First-principles data

compound & space group & functional & atomic volume [Å^3/atom] \\
\hline
As2S2Se & No. 166 & DFT-LDA & 20 \\